Simulation summary

formula; symmetry; case; method; remark; result
Ag atom inserted into amorphous Na₂Si₂O₅; -; net charge 0, mean of per-cell minimum-energy sites; DD-PBE0 on r2SCAN geometries; "not checked against measurements; a learned potential made the glass"; E_sol (ref. free Ag atom) 0.15 eV
amorphous Si-O-C network in which 9% of the atoms are C and none are H (model stoichiometry Si₄₂C₁₀O₆₄); -; one N2 molecule, at the minimum-energy site of one simulation cell, centre 3.27 Å from the closest atom of the guest-free glass, closest contact N···O = 3.07 Å; r2SCAN+rVV10; "not checked against measurements; the glass is a bond-switching model; for the intact gas, which may also react with the glass"; "E_sol (vs. free gas, < 0 if bound) -0.28 eV; ZPE term in the dissolution energy 0.02 eV"
RuAl; Pm-3m; Ge on Ru's site, rich limits set by the pure elements or spontaneous vacancies, ignoring other compounds; optB86b-vdW on r2SCAN geometries; not checked against measurements; "solution energy of Ge under Ru-rich conditions, relative to bulk Ge 0.88 eV; solution energy of Ge under Al-rich conditions, relative to bulk Ge -0.38 eV"
MoSi2; I4/mmm; Ta on Si's site; RPBE on r2SCAN geometries; "not checked against measurements; may not be converged with the cell's size"; Ta impurity formation energy, referenced to bulk Ta and bulk Si 2.24 eV
ruthenium interstitial in methylated silica glass (SiCOH) with two methyls per three silicon atoms; -; net charge 0, mean of per-cell minimum-energy sites; r2SCAN meta-GGA; "not checked against measurements; the glass is a bond-switching model"; "insertion energy relative to bulk Ru 4.20 eV; E_sol (ref. free Ru atom) -2.07 eV"
fluorine-doped silicate glass (SiOF) with 7 at% F (Si₃₆F₈O₆₈ supercell); -; one Xe atom, at the minimum-energy site of one simulation cell, centre 3.3 Å from the closest atom of the guest-free glass, closest contact Xe···F = 3.36 Å; r2SCAN+rVV10; "not checked against measurements; the glass is a bond-switching model"; "E_sol (vs. free gas, < 0 if bound) -0.34 eV; ZPE term in the dissolution energy 0.01 eV"
hexagonal MoC; P6̄m2, no. 187; Ru at an interstitial site; optB86b-vdW on r2SCAN geometries; not checked against measurements; E_sol(Ru) vs. bulk Ru 8.96 eV
cubic Al₃Sc; Pm3̄m, no. 221; substitutional Cr impurity at the Al site; r2SCAN meta-GGA; not checked against measurements; Cr impurity formation energy, referenced to bulk Cr and bulk Al 0.70 eV
an extra Y atom in amorphous Ru50Ta50; -; relaxed from the largest voids, mean over sites; RPBE on r2SCAN geometries; "not checked against measurements; a learned potential made the glass"; "insertion energy relative to bulk Y 0.92 eV; transition-state solution energy for the easiest hop, relative to bulk yttrium 2.73 eV"
orthorhombic RhSi; Pnma, no. 62; B at an interstitial site, lowest-energy site, B referenced to B₂H₆ with H₂ as by-product; RPBE on rescaled r2SCAN geometries; not checked against measurements; "dissolution energy neglecting zero-point vibrations 1.48 eV; solution energy E_sol with r²SCAN ZPE 1.15 eV"
Mg atom inserted into amorphous SiO₂; -; net charge 0, mean of per-cell minimum-energy sites; r2SCAN+rVV10 on r2SCAN geometries; "not checked against measurements; a learned potential made the glass"; "insertion energy relative to bulk Mg 0.34 eV; E_sol (ref. free Mg atom) -1.48 eV"
CoSi2; Fm-3m; Ge on Co's site, rich limits set by the pure elements or spontaneous vacancies, ignoring other compounds; PBEsol on r2SCAN geometries; not checked against measurements; "solution energy of Ge under Co-rich conditions, relative to bulk Ge 2.39 eV; solution energy of Ge under Si-rich conditions, relative to bulk Ge 0.66 eV"